crystal	system	theory	remark	log₁₀ of the uptake-rate ratio of RuO2(110) to HfO2 at 150 °C	log₁₀ of the uptake-rate ratio of RuO2(110) to HfO2 at 250 °C	log₁₀ of the uptake-rate ratio of RuO2(110) to HfO2 at 350 °C
pristine RuO2(110) against an amorphous HfO2 surface carrying 6.7 OH groups per nm²	initial uptake of tetrakis(dimethylamido)hafnium with no inhibitor, precursor at 10 Pa	transition-state theory on r2SCAN+rVV10 (no better than guessing on published processes)	this method missed its lab check on sticking probabilities; first steps on ideal surfaces, not a film's selectivity; one patch of a glass that a learned potential made; this approach missed its lab check on selectivity; uptake on RuO2(110) may be too high	0.0	0.0	0.0